Simulation summary

Q: What does LAK ΔSCF on r²SCAN geometries give for an In atom (neighbours O at 2.10, 2.11, 2.12, 2.22 and 2.26 Å; nearest metal Zn at 3.04 Å) in amorphous In-Ga-Zn-O (In:Ga:Zn = 3:1:1) (no defects, quench #7) (remark: not checked against measurements; a learned potential made the glass)?
A: The In 3d core-level binding energy shift relative to the In average in the defect-free film is 0.38 eV.

Task: estimate the detailed balance with unit sticking on r²SCAN+rVV10//rev-vdW-DF2 result for SiCl2F2 on (010)-oriented NiSi with a mixed Ni/Si terminating layer (crystal axes chosen so that b < a < c) (remark: the same calculation in rev-vdW-DF2 missed its lab check on binding energies).
Answer: base-10 logarithm of the desorption rate constant in s⁻¹ at 200 °C 12.6, base-10 logarithm of the desorption rate constant in s⁻¹ at 300 °C 13.1 and base-10 logarithm of the desorption rate constant in s⁻¹ at 400 °C 13.4

Q: What does ωB97M-V/SMD//B3LYP-D4 with no outer waters give for aqueous [VO(C3H3O4)(C3H4O4)(OH)]⁺ (distorted octahedral, singlet, ligand bound by 4 carboxyl O, protonated at carboxyl O ×3; ligand, in any protonation state: malonate)?
A: The HOMO eigenvalue is -11.047 eV, the E_LUMO (possibly a diffuse state) is -1.604 eV, the solvation free energy (continuum model) is -354.4 kJ mol⁻¹ and the dipole moment μ about the centre of mass is 16.96 D.

Q: What does PBEsol ΔSCF on r²SCAN+rVV10 geometries give for a surface N atom (bonded to 2 Si, and to Si of the adsorbate; 0.2 Å below the adsorbate-free surface's top heavy atom) beside reacted SiMe3(NHSiMe3) (split into C5H16NSi2 (on N and Si) and CH3 (on Si)) on β-Si3N4 (0001) surface without adsorbates (surface coverage 0.67 nm⁻²) (remark: its lab check passed, but had no case like this; the surface is metastable, as it has a lower form; other products may be lower)?
A: The BE(N 1s) relative to E_vac of the surface prior to adsorption (single-line experimental calibration) is 403.23 eV and the N 1s binding energy shift relative to the substrate peak is 0.41 eV.

Task: estimate the DFT (PBEsol) result for a single layer of Ga2O3 adopting an α-In2Se3-type lattice (in a form with sixfold metals and the middle anion centred (AbCaB), on its own relaxed lattice) (remark: not checked against measurements).
Answer: total energy referenced to the polar state 56.13 meV per 5-atom cell

Q: What does HSE06 on r²SCAN geometries give for InN:Si (P6₃mc) with [Si] = 8.9×10²⁰ cm⁻³ (2.78% of In sites) (periodic neutral impurities, r2SCAN lattice of the undoped host, spin-orbit coupling neglected) (remark: this method missed its lab check)?
A: The optical effective mass along the c axis (undoped host, rigid bands, same electron concentration) is 0.361 m₀ and the optical mass tensor component normal to c for undoped host bands rigidly filled to the same electron density is 0.396 m₀.

Task: estimate the r²SCAN+rVV10 result for the band of the antisymmetric Hf-O stretch of OH bonded to two Hf (one mode per cell) at the reacting site before the step O-H* + O-HfCl3* → (O)2HfCl2* + HCl (earlier: HfCl4 binds at O-H and loses Cl as HCl) on a-HfO2 with 6.7 surface OH sites per nm² (1.2 nm² surface cell) (remark: not checked against measurements; one small patch, and a learned potential made the glass).
Answer: infrared intensity per cell for polarization perpendicular to the surface 36 km/mol

Task: estimate the r2SCAN meta-GGA result for As_{i} in rhombohedral perovskite LaAlO3.
Answer: d_NN(As–O) at q = +3 1.84 Å, d_NN(As–O) at q = +1 2.04 Å and d_NN(As–O) at q = -1 1.82 Å

Task: estimate the DFT (PBEsol) result for the band of the wag of CH2 bonded to C and Si (mixed with the rock of CH3 bonded to C; twist of CH2 bonded to C and Si; 2 modes per cell) at the reacting site after the step O-H* + Si(nPr)Cl3 → O-Si(nPr)Cl2* + HCl on hydroxylated (0001) surface of α-Al2O3 at a bridging OH coverage of 15.3 nm⁻² (1.4 nm² surface cell) (remark: not checked against measurements; the product may have lower forms; rough, from few k-points).
Answer: in-plane IR intensity per cell (x + y) 27 km/mol

Q: What does r²SCAN+rVV10 give for polar orthorhombic (Pca21) HfO2 with Sc on 12.5% of the cation sites and Mo on 6.25% of the cation sites (stress-free, one quasi-random Hf26Sc4Mo2O64 cell)?
A: The mean BEC of Sc is 4.06 e, the mean BEC of Hf is 5.25 e, the mean BEC of Mo is 6.21 e and the mean BEC of O is -2.58 e.

Task: estimate the r2SCAN meta-GGA result for a Ga atom (bonded to 6 O; 2.95 Å from the defect) at interstitial H (charge -1; as H on metal; nearest metals Ga at 1.6 Å, Zn at 2.1 Å, Ga at 2.9 Å, Zn at 3.0 Å and Zn at 3.3 Å) in amorphous Ga-Zn mixed oxide with a molar Ga-to-Zn ratio of 1:1 (remark: such values missed their lab check; a learned potential made the glass; usually not the lowest form at this charge).
Answer: ⁷¹Ga quadrupole coupling constant (C_Q) 13.5 MHz and quadrupolar asymmetry 0.46

Q: What does optB88-vdW//rev-vdW-DF2 give for the reaction CCCH2CH2CH(O)CO* → CCCH2CH2CH(C)O* + O* on Ir(100) (remark: the same calculation in rev-vdW-DF2 missed its lab check)?
A: The E_a from the adsorbed reactant is 1.24 eV.

Q: What does r²SCAN+rVV10//rev-vdW-DF2 give for the reaction SiHI2* → SiI2* + H* on Si/Ti-terminated Ti5Si3(0001) (remark: not checked against measurements; run without spin, with rev-vdW-DF2's change with spin added; the program warned about an electronic state)?
A: The ΔE of reaction with adsorbates at infinite separation is -0.94 eV.

Q: What does PBEsol ΔSCF on r²SCAN+rVV10 geometries give for an N atom (in C8H25HfN4; bonded to H, 2 C and Hf) of reacted Hf(NMe2)4 (split into C6H18HfN3 (on O) and C2H7N (with H from the slab, with no bond to the surface)) on (10-10)-oriented AlN whose outermost Al atoms each carry one OH and whose outermost N atoms each carry one H (surface coverage 1.08 nm⁻²) (remark: not checked against measurements; the surface is metastable, as it has a lower form; other products may be lower)?
A: The N 1s core-electron binding energy shift (ΔCEBE) relative to N coordinated by 2 C and one Hf in the free TDMAH molecule is 1.05 eV.

Task: estimate the ωB97M-V/SMD//B3LYP-D4 result for the third reaction intermediate for HF2⁻-induced rupture of the Si-N bond in a SiF3-NHSiF3 cluster representing silicon nitride, in aqueous solution (3 further explicit waters, etchant at 1 mol/L, associative path; at this point: adduct).
Answer: Wiberg bond index of the Si–N bond to the leaving group 0.59, intrinsic atomic orbital partial charge on the central silicon atom 1.96 e, IAO charge q(N) of the leaving atom -1.22 e and Si–O Wiberg index for the newly created bond 0.36

Task: estimate the ωB97M-V/SMD//B3LYP-D4 result for Sn–O bond cleavage in Sn(OH)2F-OSn(OH)3 (a cluster model of SnO2) by H3PO4 in aqueous solution (1 M etchant, 3 more waters treated explicitly, bond from the metal to the incoming group forms first) (remark: this method missed its lab check; rough, as its top isn't a saddle; the metal has fewer neighbors than in many solids, so may react far more easily than its film; the metal may hold too few waters; ωB97M-V's barriers on metals are below measured ones; forms with a further bridge, which can be much lower, were left out).
Answer: ΔG‡ component at 25 °C from the electronic energy in vacuum 194.7 kJ mol⁻¹, implicit-solvent correction to the activation free energy at 25 °C -121.4 kJ mol⁻¹, zero-point energy contribution to the Gibbs free energy of activation at 25 °C -7.6 kJ mol⁻¹, thermal enthalpy correction to ΔG‡ (excluding ZPE) at 25 °C 0.4 kJ mol⁻¹ and contribution of the entropy of activation to ΔG‡ at 25 °C (−TΔS‡) -2.5 kJ mol⁻¹

Q: What does LAK on r²SCAN geometries give for a Zn atom (bonded to 4 O; 3.53 Å from the defect) at interstitial H (charge -1; as H on metal; nearest metals Zn at 1.9 Å, In at 1.9 Å, Zn at 2.2 Å, Zn at 2.5 Å and Zn at 3.2 Å) in amorphous In-Ga-Zn-O (In:Ga:Zn = 1:1:4) (remark: such values missed their lab check; a learned potential made the glass; usually not the lowest form at this charge; includes a lasting rearrangement of the glass)?
A: The QCC C_Q for Zn-67 is -25.5 MHz.

Task: estimate the r2SCAN meta-GGA result for Mn_{Ti} in anatase TiO2 (spin state with total moment 2 μB for defect charge +1 and 3 μB for defect charge 0) (remark: the same atoms are lower as another defect; the spin is unsure; may be a broken-symmetry spin state; such barriers missed their lab check, and real ones can be far lower).
Answer: classical electron capture barrier at charge +1 from the configuration coordinate diagram 0.62 eV

Task: estimate the r2SCAN meta-GGA result for the H_{i}-Mg_{Ti} complex in tetragonal SrTiO3 (charge -1, atom: Sr with 1 H at 2.43 Å and 12 O at 2.57 to 3.00 Å, 2.4 Å from the defect).
Answer: net Bader charge on Sr in the ground state 1.61 e and Bader charge difference Δq of Sr (defective minus pristine crystal) -0.02 e

Q: What does r²SCAN+rVV10 on r²SCAN geometries give for cleavage through a sheet of Ru on Cu sites in the (111) plane of Cu in Fm-3m (6.03 Ru per nm² or 1 per 3 primitive cells of the plane, neutral cell, cut between atomic planes 2.06 Å apart) (remark: the same calculation in r2SCAN missed its lab check)?
A: The change in relaxed ideal work of fracture per Ru atom (energy at the new surface minus that in the bulk, negative if embrittling) is 0.17 eV and the relative shift of the relaxed separation work from the pure-crystal value is 4.4 %.

Task: estimate the PBEsol + Landauer transport result for Mn substituting for Cu at the Σ5 (310)[001] symmetric tilt grain boundary in θ-CuAl2 (1.1 solute atoms per nm²) (remark: the same calculation in r2SCAN missed its lab check on pure metals' clean boundaries; may include another fault beside the boundary; the solute hardly binds there; the solute's site lies off the boundary plane; the functionals differ widely on the added resistance; what a magnetic solute adds depends strongly on the functional; the functionals differ on the solute's moment; may not be converged).
Answer: spin-up channel area-specific resistance 1.02 fΩ m² and spin-down resistance-area product 1.47 fΩ m²

Task: estimate the transition-state theory on HSE06//r²SCAN+rVV10 with r²SCAN+rVV10's prefactor result for a lone Ag adatom on biaxially stretched single-layer MoS2 (3% tensile strain) (remark: the same calculation in r2SCAN+rVV10 missed its lab check on barriers).
Answer: hop frequency per pathway in the easiest direction at 25 °C 4.6e+10 s⁻¹

Task: estimate the r²SCAN+rVV10 result for a free-standing (-111) film of 6 cation layers cut from monoclinic (P21/c) ZrO2 (bare, doped with 1 Ba for Zr and 1 O vacancy per 44 Å² cell, dopants in the outermost cation layer) (remark: not checked against measurements).
Answer: mean effective coordination number (ECoN) of Ba 5.0, average Ba bond length 2.583 Å, average Bader charge of Ba 1.61 e, shortest Ba–vacancy distance d(Ba–V_O) 1.78 Å and average change in bond vectors far from the dopants 0.00 Å

Task: estimate the HSE06 on r²SCAN geometries result for a Ga atom (with a share of the trapped electrons; neighbours O at 1.86, 1.89 and 1.94 Å; nearest metal In at 2.69 Å; 1.48 Å from the defect) at an O vacancy with one H 3.2 Å away (charge -1; as H on metal; the missing O was bonded to 1 In, 1 Ga and 2 Zn; the metals nearest to the vacant site are Ga at 1.5 Å, In at 1.9 Å, Zn at 2.2 Å, In at 3.0 Å and In at 3.6 Å) in amorphous In-Ga-Zn oxide (In:Ga:Zn = 2:1:2) (remark: such values missed their lab check; a learned potential made the glass; metals trap two of the electrons, and in HSE06 such forms are almost never as stable as charge +1; the sign means little, as η is near 1).
Answer: ⁷¹Ga quadrupole coupling constant (C_Q) -16.1 MHz and quadrupolar asymmetry 0.91

Task: estimate the HSE06 hybrid DFT result for the Si_{C}-Al_{C} complex in C in Fd-3m (most stable geometry for each charge state) (remark: the pair may not be bound).
Answer: relaxation volume (charge state -1, electron reservoir at the VBM) 19.3 Å^3, Ω_rel for q = -1 with E_F at the conduction-band minimum 18.4 Å^3, formation energy shift per percent of tensile biaxial (001) strain, q = -1, at E_F = E_V -995 meV/%, minimum ∂E_form/∂ε over orientations, uniaxial tension along [110] with lateral relaxation, charge state -1, Fermi level at E_v -523 meV/% and maximum strain derivative of the defect formation energy over orientations, uniaxial tension along [110], charge state -1, Fermi level at the VBM -463 meV/%

Task: estimate the RPBE//rev-vdW-DF2 result for MoO2Cl2* → MoOCl2* + O* on tetragonal MoSi2(112), Si-terminated, 4.0 N(CH3)2 nm⁻² precoverage (supercell area of 1.24 nm²) (remark: the surface itself rearranges; it may split as it lands).
Answer: E_a from the adsorbed reactant 0.28 eV

Q: What does DD-PBE0 on HSE06 geometries give for the N_{O}-Ca_{Y} complex in bixbyite Y2O3 (charge +2, spin 1, on the Y site with 6 O at a mean 2.28 Å, about C1 symmetry, nucleus: O with 1 N at 1.26 Å, 1 Ca at 2.39 Å and 2 Y at 2.62 to 2.63 Å, 1.26 Å from the atom with the most spin)?
A: The ¹⁷O hyperfine coupling (A_xx + A_yy + A_zz)/3 is -25.0 MHz, the anisotropic ¹⁷O hyperfine coupling constant b (A∥ = a + 2b) is 24.5 MHz, the ¹⁷O nuclear quadrupole coupling e²Qq/h is -7.98 MHz and the Voronoi atomic spin population ρ is 0.537 electrons.

Task: estimate the HSE06 hybrid DFT result for C interstitial near the nitrided SiO2–4H-SiC(11-20) interface (in SiO2 (amorphous), d = 5.3 Å from interface 2, bonded neighbours 1 O + 1 Si and 1 O + 2 Si in charge states +2 and -1, respectively) (remark: one site in one model; one charge is only metastable; includes a wider rearrangement of the stack; this method missed its lab check).
Answer: (0/-1) charge transition level above the a-SiO2 VBM 6.00 eV and E_CBM(a-SiO2) − ε(0/-1) 1.47 eV

Q: What does rev-vdW-DF2 give for boron ingress at the Si/Ti-terminated (210) face of TiSi (axes b < c < a, 1.0 B atoms/nm², from its most stable site up to 2.15 Å deep to that 2.15 to 4.3 Å deep) (remark: not checked against measurements; run without spin, though it may be magnetic; a host atom moved far off its site)?
A: The overall activation energy (no ZPE) is 2.87 eV, the zero-point energy (ZPE) contribution to the activation barrier is 0.01 eV and the pre-exponential factor at 300 °C is 4.7e+12 s⁻¹.

Task: estimate the HSE06 on r²SCAN geometries result for an O atom (bonded to 4 Zn; 2.74 Å from the defect) at an O vacancy holding one H (charge -1; as H on metal; the missing O was bonded to 3 In and 1 Zn; nearest metals In at 2.1 Å, In at 2.1 Å, In at 2.4 Å, Zn at 2.4 Å and Zn at 3.0 Å) in InGaZnO4 with an amorphous structure (remark: such values missed their lab check; a learned potential made the glass; it may ionize in a larger cell; metals trap two of the electrons, and in HSE06 such forms are almost never as stable as charge +1).
Answer: ¹⁷O quadrupole coupling C_Q (eQV_zz/h) 3.70 MHz

Task: estimate the ωB97X-D3(BJ) result for gaseous MoO2(CH3CH2O)Cl.
Answer: magnitude of the dipole moment 3.94 D

Task: estimate the r²SCAN on r²SCAN+rVV10 geometries result for a surface Zr atom (bonded to 5 O, and to O of the adsorbate; 1.2 Å below the adsorbate-free surface's top heavy atom) beside intact adsorbed CF3COOH on hydroxylated monoclinic ZrO2(-111), with 4.5 bridging OH per nm² (coverage 0.75 per nm²) (remark: at best metastable, as a reacted form is lower; a bond of the surface opens).
Answer: net Bader charge of the zirconium atom in the ground state 2.64 e and final-state Bader charge of Zr, including the core-hole charge 2.68 e